Calculated properties

| Compound | Space group | Case | Method | Remark | Result |
|---|---|---|---|---|---|
| t-ZrO2:Gd (P42/nmc) with 6.25% Gd on the cation sublattice and 1.56% charge-compensating V_O on the O sublattice | - | -3% biaxial strain relative to the polar phase's (111) plane, lowest-energy orientation for this phase, one Zr30Gd2O63 SQS cell | DFT-PBEsol | the same calculation in r2SCAN+rVV10 missed its lab check; the tetragonal cell is distorted, and is tetragonal only on average | one third of the trace of the static dielectric tensor at fixed strain 26.0; clamped out-of-plane static dielectric constant, with the fourfold axis tilted about 55° from the normal 21.8; ε_min^S (static, smallest principal value) 18.8; middle eigenvalue of the static dielectric tensor at fixed strain 23.8; maximum principal static dielectric constant, strain-clamped 35.5 |
| monoclinic HfO2 | P21/c | Si hopping between interstitial positions, path: the lowest for long-range travel within one plane, charge +4 | DFT-PBEsol | not checked against measurements | lowest eigenvalue of the saddle-point elastic dipole tensor relative to the orientation-averaged ground state (positive for lattice expansion) -18.2 eV; middle principal value of the elastic dipole difference between the transition state and the orientational average of the ground state, positive for expansion 5.6 eV; max. principal value of the migration dipole tensor, transition state minus orientational average of the ground state (> 0 for expansion) 15.7 eV |
| layered hexagonal AlN alloyed with Lu (16.7% of the cation sublattice), flat layers imposed | - | lattice-matched in plane to wurtzite (0001), biaxially strained by +1%, one SQS supercell (Al40Lu8N48) | r2SCAN+rVV10 | the same calculation in HSE06 missed its lab check | theoretical Eg (counting any defect levels) 2.58 eV |
| gaseous nPrCOOH | - | name: butyric acid | CCSD(T)//ωB97X-D3(BJ) | - | vertical ionisation energy (VIE) 10.71 eV |
| interstitial nitrogen at the Σ = 5 (210)[001] symmetrical tilt grain boundary in Al3Sc (L12 structure) | - | Γ = 1/1.12 atoms/nm² | DFT-r2SCAN | not checked against measurements | Rice-Wang embrittlement energy per solute atom, signed negative for embrittlers and positive for cohesion enhancers, solute not redistributed after cleavage -0.10 eV; change in ideal work of separation per area, solute remaining where cleavage leaves it -0.01 J/m^2; free-surface segregation energy from an interstitial site in bulk Al3Sc (negative if bound), solute left where the cleavage finds it -0.85 eV |
| antipolar orthorhombic (Pbca) ZrO2 with Er on 12.5% of the cation sites and compensating vacancies on 3.12% of the O sites | - | stress-free, one quasi-random Zr28Er4O62 cell | r2SCAN+rVV10 | not checked against measurements; a more distorted form of the stress-free polar phase is lower | E − E_Pca2_1 -19.0 meV per formula unit |
| CC(O)CHCO* dissociation into CHC(C)O* and CO* on Mo(111) | - | - | RPBE//rev-vdW-DF2 | not checked against measurements | surface reaction energy ΔE, each adsorbate in its own cell -0.10 eV |
| single gas-phase pair of neutral Cd and Pt atoms | - | lowest state found, impact parameter b = 0, vs. Ecm | scalar-relativistic Hartree-Fock | not checked against measurements; lacks spin-orbit coupling, which matters here | distance of closest approach r0 at E = 1 eV 2.218 Å; distance of closest approach r0 at E = 3 eV 2.053 Å; distance of closest approach r0 at E = 10 eV 1.801 Å; distance of closest approach r0 at E = 30 eV 1.549 Å; distance of closest approach r0 at E = 100 eV 1.257 Å |